tetragonal BeSiP2 (I-42d) was studied in PBEsol (remark: without LO-TO splitting), where its maximum zone-center phonon frequency (no LO-TO splitting) equals 606 cm-1.